When monoclinic Gd₂GeO₅ [P2₁/c] is calculated with DFT (r2SCAN), the energy separation to the next valence band of the same spin is 0.01 eV.
We ran r2SCAN+U on triclinic CoP₃O₉ [P1̄] and found that its energy separation to the next valence band of the same spin is 0.00 eV.
When KBaRhO3 [C2/m] is calculated with DFT (r2SCAN), the energy separation to the next valence band of the same spin is 0.01 eV.
We ran DFT (r2SCAN) on KCu4(AsO4)3 [C2/c] and found that its energy separation to the next valence band of the same spin is 0.00 eV.
We ran r2SCAN+U on CsU(PO4)2 [C2/m] and found that its energy separation to the next valence band of the same spin is 0.18 eV and its absolute energy difference between the majority- and minority-spin VBMs is 0.19 eV.
When monoclinic NpCs₂Cl₄F₂ [C2/m] is calculated with r2SCAN+rVV10, the energy separation to the next valence band of the same spin is 0.00 eV and the absolute energy difference between the majority- and minority-spin VBMs is 1.49 eV.
We ran r2SCAN+U on orthorhombic CrBi₃O₇ [C222₁] and found that its energy separation to the next valence band of the same spin is 0.00 eV.
We ran r2SCAN+rVV10 on monoclinic OsKCsBr₆ [C2] and found that its energy separation to the next valence band of the same spin is 0.46 eV.
When Al2Np2O5 [P4/mmm] is calculated with DFT (r2SCAN), the energy separation to the next valence band of the same spin is 0.22 eV.
When monoclinic RuBa₂TlO₆ [C2/m] is calculated with DFT (r2SCAN), the energy separation to the next valence band of the same spin is 0.00 eV.
When rhombohedral NiS₂O₆ [R3] is calculated with r2SCAN+U+rVV10, the energy separation to the next valence band of the same spin is 0.03 eV.
When monoclinic Cu₂LuO₄ [C2/c] is calculated with DFT (r2SCAN), the energy separation to the next valence band of the same spin is 0.85 eV.
When cubic NbNaCs₂I₆ [Fm3̄m] is calculated with r2SCAN+rVV10, the energy separation to the next valence band of the same spin is 0.02 eV.
We ran r2SCAN+rVV10 on monoclinic NpAg₂K₂Te₄ [C2/m] and found that its energy separation to the next valence band of the same spin is 0.41 eV.
When Li2Tl2PuSe4 [C2/m] is calculated with r2SCAN+rVV10, the energy separation to the next valence band of the same spin is 0.36 eV.
When β-CrO₂H [Pmn2₁] is calculated with r2SCAN+U, the energy separation to the next valence band of the same spin is 0.00 eV.
We ran r2SCAN+U on monoclinic MnK₂P₂O₇ [P2₁/c] and found that its energy separation to the next valence band of the same spin is 0.00 eV.
When monoclinic TaEuCsS₄ [P2₁/m] is calculated with r2SCAN+rVV10, the energy separation to the next valence band of the same spin is 0.00 eV and the absolute energy difference between the majority- and minority-spin VBMs is 2.19 eV.
When monoclinic RuZnLaRaO₆ [Cm] is calculated with DFT (r2SCAN), the energy separation to the next valence band of the same spin is 0.01 eV.
When monoclinic PuCe₂Cs₃Se₆ [C2/m] is calculated with r2SCAN+rVV10, the energy separation to the next valence band of the same spin is 0.00 eV and the absolute energy difference between the majority- and minority-spin VBMs is 1.60 eV.
We ran r2SCAN+U on NiSc2GeO6 [R3] and found that its energy separation to the next valence band of the same spin is 0.00 eV.
When molysite (FeCl3) [R-3] is calculated with r2SCAN+U+rVV10, the energy separation to the next valence band of the same spin is 0.00 eV.
When K2NiCl3F [Immm] is calculated with r2SCAN+U, the energy separation to the next valence band of the same spin is 0.03 eV.
When rhombohedral Rh₂Ba₃O₉ [R3̄c] is calculated with DFT (r2SCAN), the energy separation to the next valence band of the same spin is 0.00 eV.
We ran r2SCAN+U on orthorhombic NiMgGeO₄ [Imma] and found that its energy separation to the next valence band of the same spin is 0.14 eV.
When monoclinic FeRb₃S₃ [P2₁/c] is calculated with r2SCAN+rVV10, the energy separation to the next valence band of the same spin is 0.00 eV.
When monoclinic ScCuF₅ [C2/c] is calculated with DFT (r2SCAN), the energy separation to the next valence band of the same spin is 0.61 eV.
When monoclinic PuCsP₂S₇ [P2₁/c] is calculated with r2SCAN+rVV10, the energy separation to the next valence band of the same spin is 0.00 eV and the absolute energy difference between the majority- and minority-spin VBMs is 1.07 eV.
When monoclinic TiNpSr₂O₆ [C2/m] is calculated with DFT (r2SCAN), the energy separation to the next valence band of the same spin is 0.01 eV.
When tetragonal PaCrF₆ [I4/mmm] is calculated with r2SCAN+U, the energy separation to the next valence band of the same spin is 0.29 eV.
We ran r2SCAN+rVV10 on trigonal UAgI₆ [P3̄1m] and found that its energy separation to the next valence band of the same spin is 0.00 eV.
When monoclinic CeLa₂Cs₃Te₆ [C2/m] is calculated with r2SCAN+rVV10, the energy separation to the next valence band of the same spin is 0.83 eV and the absolute energy difference between the majority- and minority-spin VBMs is 0.79 eV.